Relaxed structures from a DFT study of Sb on Al's site at the Sb core of the 90° Shockley partial in AlSb (F-43m)

They can include metastable forms and reference structures, such as a clean host or a free molecule. Learned potentials proposed many of the starting structures, and made any amorphous part.

The defect in the dipole's cell (Al287Sb289, charge +2), relaxed in r2SCAN:
576
Lattice="21.3824 -21.4636 0.0156 23.9224 21.4636 -0.0279 0 0 17.4789" pbc="T T T"
Sb 22.256 -18.335 0.013
Al 24.753 -17.425 0.018
Sb 24.638 -14.753 0.009
Sb 17.069 -14.744 0.01
Al 19.598 -13.848 0.014
Sb 11.962 -11.187 0.026
Sb 19.563 -11.168 0.011
Al 22.089 -10.277 0.007
Sb 22.123 -7.598 0.006
Al 32.121 -6.769 0.016
Al 9.38 -6.684 0.018
Al 17.093 -6.697 0.003
Al 24.647 -6.7 0.002
Sb 32.163 -4.102 0.007
Sb 39.444 -4.086 0.012
Sb 9.289 -3.996 0.021
Sb 17.219 -4.018 0
Sb 24.772 -4.02 -0.002
Al 4.181 -3.127 0.017
Al 19.786 -3.129 0.001
Sb 20.147 -0.466 -0.002
Al 39.015 0.366 0.017
Al 1.25 0.461 0.019
Sb 23.026 3.129 -0.006
Sb 15.63 3.265 -0.001
Al 25.566 4.04 -0.009
Al 41.095 4.041 -0.017
Al 18.132 4.087 -0.002
Sb 33.328 6.642 0.029
Sb 18.203 6.739 0.006
Sb 25.69 6.714 -0.003
Al 20.706 7.621 -0.002
Al 28.228 7.597 0.001
Al 35.875 7.563 0.006
Sb 13.217 10.259 -0.014
Sb 20.729 10.287 0.003
Sb 28.27 10.28 0
Al 15.722 11.128 0.026
Al 23.234 11.186 -0.005
Al 30.803 11.169 0.013
Sb 23.195 13.861 -0.009
Sb 30.779 13.858 -0.001
Al 18.171 14.712 0.002
Al 25.704 14.758 -0.007
Sb 25.588 17.437 -0.015
Al 20.526 18.323 -0.006
Sb 3.81 -0.456 0.081
Al 8.663 0.464 0.082
Al 33.292 3.937 0.062
Sb 15.691 13.785 0.069
Al 34.677 -3.315 0.187
Al 15.108 0.676 0.284
Sb 35.191 -0.718 0.622
Al 12.722 0.673 1.448
Sb 13.319 -3.903 2.034
Al 13.261 -6.614 2.125
Sb 31.297 -0.511 2.119
Sb 37.613 -0.477 2.127
Al 26.462 0.465 2.097
Al 42.827 0.523 2.092
Sb 11.94 3.176 2.072
Al 37.126 3.845 2.095
Al 7.073 4.093 2.144
Al 9.479 7.64 2.127
Sb 18.49 -18.291 2.192
Al 21.014 -17.409 2.199
Sb 20.882 -14.738 2.194
Sb 28.369 -14.716 2.173
Al 15.753 -13.887 2.191
Al 23.393 -13.845 2.191
Sb 15.748 -11.185 2.19
Sb 23.346 -11.173 2.188
Sb 30.833 -11.175 2.169
Al 33.351 -10.352 2.182
Al 18.291 -10.28 2.197
Al 25.854 -10.273 2.189
Al 10.696 -10.246 2.211
Sb 33.338 -7.708 2.183
Sb 18.331 -7.591 2.202
Sb 25.877 -7.603 2.185
Sb 10.71 -7.531 2.201
Al 20.875 -6.703 2.193
Al 28.389 -6.725 2.178
Sb 28.479 -4.05 2.175
Sb 5.499 -4.004 2.207
Sb 21.006 -4.022 2.197
Al 30.989 -3.186 2.189
Al 8.025 -3.065 2.242
Al 15.957 -3.084 2.164
Al 23.55 -3.113 2.18
Al 38.188 -3.098 2.15
Sb 23.898 -0.446 2.159
Al 5.11 0.469 2.244
Al 19.016 0.465 2.205
Sb 4.619 3.12 2.183
Sb 19.295 3.129 2.187
Sb 26.833 3.128 2.164
Al 21.81 4.037 2.182
Al 29.413 3.995 2.168
Al 14.389 4.157 2.161
Sb 37.139 6.584 2.188
Sb 21.928 6.709 2.184
Sb 29.505 6.685 2.178
Sb 14.453 6.796 2.188
Al 16.969 7.612 2.192
Al 24.444 7.615 2.182
Al 32.06 7.557 2.22
Sb 16.976 10.266 2.205
Sb 24.487 10.293 2.182
Sb 32.093 10.266 2.197
Al 19.473 11.166 2.187
Al 27.009 11.188 2.183
Sb 19.431 13.833 2.181
Sb 26.985 13.871 2.179
Al 21.928 14.733 2.177
Al 29.51 14.774 2.185
Sb 21.812 17.408 2.162
Al 24.298 18.326 2.169
Sb 23.962 21.005 2.178
Al 35.831 -6.844 2.292
Sb 16.504 -0.452 2.263
Sb 34.503 2.998 2.292
Sb 35.796 -4.198 2.403
Sb 7.711 -0.388 2.408
Al 33.773 0.401 2.568
Sb 12.772 -0.412 3.985
Sb 14.508 -7.526 4.344
Sb 39.463 -4.064 4.312
Al 12.146 -3.023 4.272
Sb 27.567 -0.455 4.326
Sb 41.813 -0.523 4.324
Al 30.072 0.457 4.25
Sb 15.563 3.13 4.323
Sb 38.561 3.3 4.327
Al 10.745 4.133 4.285
Sb 10.726 6.783 4.303
Sb 22.275 -18.329 4.381
Al 24.769 -17.419 4.38
Sb 24.636 -14.752 4.378
Sb 17.098 -14.684 4.379
Al 27.132 -13.854 4.372
Al 19.633 -13.824 4.38
Sb 11.962 -11.193 4.387
Sb 19.58 -11.153 4.377
Sb 27.08 -11.192 4.371
Al 22.104 -10.271 4.374
Al 29.584 -10.322 4.358
Al 14.487 -10.238 4.368
Sb 29.574 -7.67 4.363
Sb 22.133 -7.597 4.372
Al 32.094 -6.89 4.366
Al 17.071 -6.665 4.384
Al 24.652 -6.697 4.368
Al 9.453 -6.567 4.39
Sb 32.086 -4.256 4.354
Sb 17.166 -3.974 4.393
Sb 24.769 -4.023 4.363
Sb 9.48 -3.831 4.393
Al 4.162 -3.141 4.383
Al 19.755 -3.11 4.377
Al 27.291 -3.127 4.357
Sb 3.817 -0.466 4.378
Sb 20.128 -0.446 4.435
Al 1.288 0.472 4.366
Al 15.276 0.456 4.431
Al 22.694 0.463 4.374
Sb 23.038 3.128 4.363
Sb 30.657 3.089 4.381
Sb 8.251 3.254 4.357
Al 18.068 4.024 4.366
Al 25.579 4.036 4.351
Al 41.162 4.122 4.351
Sb 33.321 6.633 4.431
Sb 18.175 6.693 4.375
Sb 25.704 6.716 4.36
Al 20.682 7.594 4.367
Al 28.241 7.611 4.359
Al 35.869 7.557 4.369
Al 13.222 7.653 4.369
Sb 13.213 10.298 4.371
Sb 20.715 10.265 4.367
Sb 28.293 10.302 4.363
Al 15.734 11.119 4.397
Al 23.222 11.17 4.367
Al 30.829 11.213 4.373
Sb 15.718 13.767 4.433
Sb 23.186 13.846 4.364
Sb 30.841 13.921 4.364
Al 18.187 14.722 4.363
Al 25.696 14.74 4.361
Sb 25.578 17.417 4.351
Al 20.57 18.239 4.375
Al 33.281 3.927 4.48
Al 34.512 -3.304 4.577
Al 8.811 0.668 4.662
Sb 33.994 -0.679 5.096
Sb 39.754 1.04 5.56
Al 11.192 0.668 5.819
Sb 31.343 -0.673 6.291
Sb 30.834 -11.178 6.543
Al 13.257 -6.612 6.548
Sb 28.438 -4.094 6.549
Sb 13.312 -3.898 6.538
Al 30.951 -3.301 6.524
Al 38.257 -3.308 6.537
Sb 37.769 -0.65 6.519
Al 26.432 0.484 6.531
Al 42.973 0.479 6.539
Sb 26.812 3.143 6.546
Sb 11.923 3.173 6.452
Al 21.799 4.023 6.545
Al 29.377 4.032 6.54
Al 14.414 4.06 6.515
Sb 14.442 6.72 6.535
Sb 21.923 6.7 6.55
Al 9.485 7.631 6.503
Al 24.443 7.602 6.545
Al 19.47 11.153 6.549
Al 27.007 11.173 6.549
Sb 19.44 13.822 6.541
Sb 26.976 13.855 6.546
Al 29.5 14.75 6.544
Al 24.332 18.317 6.549
Sb 18.54 -18.308 6.562
Al 21.048 -17.396 6.573
Sb 20.885 -14.729 6.572
Sb 28.369 -14.712 6.572
Al 15.806 -13.825 6.574
Al 23.397 -13.845 6.568
Sb 23.343 -11.175 6.563
Sb 15.774 -11.14 6.553
Al 18.314 -10.263 6.562
Al 25.85 -10.281 6.554
Al 33.343 -10.329 6.572
Al 10.696 -10.25 6.572
Sb 33.33 -7.682 6.577
Sb 18.348 -7.583 6.555
Sb 25.863 -7.615 6.555
Sb 10.71 -7.535 6.571
Al 35.838 -6.859 6.63
Al 28.376 -6.757 6.551
Al 20.888 -6.699 6.556
Sb 5.477 -4.032 6.561
Sb 21.015 -4.023 6.551
Al 7.997 -3.09 6.562
Al 15.924 -3.053 6.601
Al 23.558 -3.116 6.55
Sb 23.904 -0.45 6.556
Al 4.929 0.473 6.596
Al 18.838 0.46 6.613
Sb 4.61 3.137 6.558
Sb 19.273 3.114 6.553
Al 7.079 4.096 6.572
Al 37.282 4.071 6.606
Sb 29.491 6.712 6.553
Sb 37.19 6.743 6.571
Al 16.949 7.591 6.559
Al 32.042 7.588 6.589
Sb 16.971 10.25 6.579
Sb 24.484 10.281 6.55
Sb 32.086 10.287 6.565
Al 21.938 14.725 6.558
Sb 21.838 17.4 6.565
Sb 24.101 20.999 6.568
Sb 35.801 -4.207 6.699
Sb 7.434 -0.457 6.665
Sb 34.742 3.121 6.679
Sb 16.224 -0.38 6.767
Al 35.399 0.532 7.002
Sb 11.155 -0.441 8.347
Al 11.814 -3.054 8.635
Sb 27.743 -0.452 8.647
Al 39.095 0.363 8.631
Al 30.338 0.455 8.588
Al 10.752 4.115 8.645
Al 27.131 -13.808 8.746
Sb 27.096 -11.148 8.742
Al 14.497 -10.26 8.743
Al 22.091 -10.276 8.748
Al 29.608 -10.279 8.729
Sb 14.538 -7.566 8.714
Sb 22.124 -7.597 8.747
Sb 29.623 -7.613 8.737
Al 17.093 -6.695 8.744
Al 24.649 -6.698 8.742
Sb 32.192 -4.076 8.748
Sb 39.494 -4.134 8.738
Sb 17.218 -4.016 8.74
Sb 24.773 -4.018 8.738
Al 19.785 -3.128 8.742
Al 27.301 -3.114 8.728
Sb 20.146 -0.465 8.738
Sb 41.661 -0.466 8.674
Al 22.677 0.468 8.723
Sb 38.594 3.043 8.739
Sb 8.306 3.136 8.731
Sb 23.025 3.131 8.734
Sb 30.69 3.112 8.697
Sb 15.628 3.265 8.738
Al 25.566 4.042 8.732
Al 41.122 4.018 8.724
Al 18.13 4.087 8.736
Sb 18.203 6.739 8.743
Sb 25.689 6.716 8.737
Sb 10.717 6.763 8.685
Al 13.225 7.608 8.72
Al 20.705 7.624 8.735
Al 28.226 7.6 8.742
Sb 13.218 10.256 8.725
Sb 20.727 10.292 8.738
Sb 28.269 10.282 8.741
Al 23.237 11.18 8.739
Sb 23.201 13.853 8.744
Sb 30.778 13.86 8.74
Al 18.194 14.667 8.734
Al 25.712 14.749 8.738
Sb 25.603 17.425 8.74
Al 20.565 18.316 8.731
Sb 22.277 -18.331 8.768
Al 24.77 -17.419 8.767
Sb 17.074 -14.76 8.752
Sb 24.646 -14.747 8.753
Al 19.601 -13.85 8.757
Sb 11.957 -11.166 8.769
Sb 19.564 -11.169 8.752
Al 32.135 -6.753 8.755
Al 9.379 -6.682 8.759
Sb 9.288 -3.995 8.763
Al 4.194 -3.132 8.765
Sb 3.858 -0.457 8.842
Al 1.317 0.471 8.812
Al 8.66 0.464 8.829
Al 33.295 3.953 8.819
Sb 33.324 6.656 8.771
Al 35.864 7.592 8.757
Al 15.724 11.122 8.764
Al 30.802 11.17 8.753
Sb 15.697 13.78 8.805
Al 34.716 -3.286 8.94
Al 15.108 0.676 9.023
Sb 35.244 -0.672 9.462
Al 12.721 0.672 10.188
Sb 37.863 -0.677 10.747
Sb 13.319 -3.901 10.774
Sb 31.316 -0.503 10.845
Al 26.463 0.467 10.838
Sb 11.939 3.176 10.811
Sb 18.498 -18.326 10.935
Al 21.009 -17.416 10.944
Sb 20.876 -14.745 10.937
Sb 28.369 -14.716 10.915
Al 15.756 -13.895 10.935
Al 23.387 -13.848 10.933
Sb 15.751 -11.19 10.93
Sb 23.345 -11.176 10.929
Sb 30.831 -11.178 10.91
Al 33.35 -10.359 10.921
Al 18.291 -10.283 10.938
Al 25.853 -10.273 10.929
Sb 33.335 -7.715 10.921
Sb 18.332 -7.593 10.942
Sb 25.879 -7.602 10.924
Sb 10.709 -7.525 10.944
Al 20.875 -6.705 10.933
Al 28.391 -6.722 10.917
Al 13.26 -6.611 10.867
Sb 21.005 -4.023 10.937
Sb 28.486 -4.045 10.911
Al 38.249 -3.315 10.939
Al 30.998 -3.181 10.928
Al 15.956 -3.083 10.904
Al 23.549 -3.113 10.919
Sb 23.899 -0.445 10.899
Al 19.015 0.466 10.944
Al 42.797 0.471 10.895
Sb 4.62 3.119 10.936
Sb 19.293 3.131 10.925
Sb 26.832 3.129 10.904
Al 37.183 3.882 10.916
Al 21.808 4.04 10.922
Al 29.413 3.997 10.911
Al 7.073 4.093 10.89
Al 14.389 4.157 10.901
Sb 37.136 6.606 10.917
Sb 21.925 6.713 10.923
Sb 29.504 6.686 10.919
Sb 14.454 6.794 10.928
Al 9.479 7.638 10.868
Al 16.97 7.609 10.931
Al 24.443 7.615 10.924
Sb 16.978 10.263 10.944
Sb 24.486 10.291 10.928
Sb 32.091 10.27 10.939
Al 19.476 11.159 10.929
Al 27.008 11.187 10.927
Sb 19.436 13.825 10.934
Sb 26.986 13.869 10.928
Al 21.928 14.74 10.924
Al 29.51 14.772 10.93
Sb 21.809 17.416 10.92
Al 24.299 18.327 10.913
Sb 23.952 21.001 10.916
Al 10.692 -10.238 10.957
Al 35.831 -6.871 11.032
Sb 5.501 -4.006 10.958
Al 8.026 -3.065 10.988
Sb 16.504 -0.451 11.002
Al 5.122 0.47 11.014
Sb 34.53 3.031 11.044
Al 32.057 7.563 10.966
Sb 35.787 -4.222 11.152
Sb 7.719 -0.389 11.162
Al 33.762 0.453 11.367
Sb 12.774 -0.411 12.725
Al 12.147 -3.022 13.013
Sb 41.493 -0.464 13.021
Al 30.085 0.455 12.986
Al 38.904 0.456 13.023
Al 10.747 4.131 13.027
Sb 10.726 6.78 13.043
Sb 22.259 -18.335 13.13
Al 24.754 -17.423 13.127
Sb 17.07 -14.758 13.116
Sb 24.629 -14.756 13.119
Al 19.598 -13.858 13.119
Al 27.126 -13.858 13.113
Sb 11.962 -11.194 13.127
Sb 19.566 -11.18 13.116
Sb 27.076 -11.195 13.11
Al 22.091 -10.286 13.114
Al 29.58 -10.326 13.098
Al 14.488 -10.241 13.105
Sb 29.57 -7.675 13.102
Sb 22.128 -7.608 13.111
Sb 14.508 -7.528 13.083
Al 32.091 -6.899 13.107
Al 17.071 -6.666 13.123
Al 24.647 -6.703 13.107
Al 9.454 -6.566 13.135
Sb 32.081 -4.265 13.089
Sb 39.479 -4.106 13.148
Sb 17.166 -3.974 13.133
Sb 24.768 -4.027 13.1
Sb 9.481 -3.831 13.138
Al 4.152 -3.138 13.128
Al 19.755 -3.11 13.117
Al 27.29 -3.129 13.092
Sb 3.787 -0.466 13.128
Sb 27.576 -0.456 13.062
Al 1.244 0.462 13.12
Al 22.693 0.464 13.113
Sb 15.563 3.13 13.063
Sb 23.036 3.129 13.101
Sb 30.661 3.088 13.12
Sb 38.564 3.114 13.087
Sb 8.253 3.252 13.1
Al 18.068 4.025 13.106
Al 25.578 4.035 13.091
Al 41.107 4.028 13.081
Sb 18.174 6.694 13.116
Sb 25.703 6.715 13.101
Al 13.221 7.649 13.108
Al 20.682 7.595 13.11
Al 28.241 7.61 13.102
Al 35.872 7.555 13.111
Sb 13.21 10.292 13.111
Sb 20.714 10.266 13.114
Sb 28.293 10.3 13.106
Al 15.732 11.106 13.137
Al 23.219 11.175 13.111
Al 30.829 11.213 13.116
Sb 23.18 13.852 13.112
Sb 30.842 13.92 13.107
Al 18.186 14.691 13.126
Al 25.69 14.747 13.107
Sb 25.567 17.424 13.103
Al 20.543 18.331 13.095
Sb 20.127 -0.446 13.175
Al 15.276 0.456 13.171
Al 33.287 3.931 13.232
Sb 33.321 6.637 13.172
Sb 15.714 13.751 13.176
Al 34.504 -3.317 13.328
Al 8.816 0.668 13.413
Sb 33.994 -0.693 13.83
Al 11.195 0.669 14.56
Sb 31.347 -0.681 15.031
Sb 37.898 -0.509 15.246
Al 42.736 0.456 15.237
Sb 11.927 3.174 15.193
Al 9.484 7.63 15.242
Sb 18.461 -18.335 15.302
Al 20.982 -17.431 15.309
Sb 20.86 -14.757 15.308
Sb 28.367 -14.714 15.311
Al 23.375 -13.863 15.305
Al 15.795 -13.843 15.299
Sb 15.77 -11.155 15.287
Sb 23.331 -11.189 15.302
Sb 30.832 -11.18 15.282
Al 10.699 -10.255 15.314
Al 18.308 -10.271 15.298
Al 25.839 -10.291 15.293
Al 33.342 -10.33 15.312
Sb 33.33 -7.684 15.318
Sb 18.346 -7.589 15.293
Sb 25.857 -7.623 15.294
Sb 10.712 -7.54 15.312
Al 28.37 -6.763 15.29
Al 20.886 -6.703 15.294
Al 13.258 -6.614 15.287
Sb 28.43 -4.099 15.284
Sb 5.474 -4.032 15.301
Sb 21.015 -4.026 15.288
Sb 13.314 -3.9 15.278
Al 30.944 -3.311 15.262
Al 38.21 -3.186 15.306
Al 7.993 -3.088 15.302
Al 15.925 -3.053 15.341
Al 23.558 -3.118 15.288
Sb 23.907 -0.452 15.293
Al 4.919 0.471 15.333
Al 26.436 0.481 15.267
Sb 4.609 3.135 15.297
Sb 19.273 3.114 15.293
Sb 26.811 3.14 15.284
Al 21.799 4.022 15.285
Al 29.375 4.027 15.278
Al 37.274 4.012 15.304
Al 7.077 4.096 15.311
Al 14.417 4.06 15.256
Sb 14.442 6.72 15.276
Sb 21.922 6.699 15.291
Sb 29.494 6.708 15.293
Sb 37.192 6.696 15.295
Al 16.949 7.59 15.301
Al 24.442 7.602 15.285
Al 32.045 7.587 15.331
Sb 16.969 10.248 15.322
Sb 24.483 10.28 15.289
Sb 32.087 10.285 15.306
Al 19.468 11.152 15.3
Al 27.005 11.174 15.289
Sb 19.432 13.819 15.308
Sb 26.974 13.857 15.286
Al 21.918 14.751 15.292
Al 29.498 14.751 15.285
Sb 21.797 17.43 15.289
Al 24.289 18.339 15.284
Sb 23.934 21.014 15.271
Al 35.838 -6.857 15.367
Sb 35.8 -4.212 15.438
Sb 7.424 -0.456 15.406
Al 18.837 0.46 15.353
Sb 34.734 3.081 15.412
Sb 16.224 -0.38 15.507
Al 35.446 0.486 15.704
Sb 11.157 -0.442 17.085
Al 30.34 0.447 17.334
Al 11.815 -3.055 17.373
Sb 27.744 -0.456 17.385
Sb 30.687 3.105 17.434
Al 10.755 4.116 17.383
Sb 10.718 6.764 17.424
Al 27.124 -13.815 17.482
Sb 27.089 -11.156 17.48
Al 14.496 -10.267 17.476
Al 29.6 -10.289 17.467
Sb 14.538 -7.571 17.451
Sb 29.611 -7.626 17.476
Al 27.3 -3.118 17.467
Sb 41.58 -0.467 17.454
Al 22.679 0.466 17.46
Sb 8.309 3.136 17.467
Sb 38.588 3.053 17.456
Al 13.225 7.611 17.459
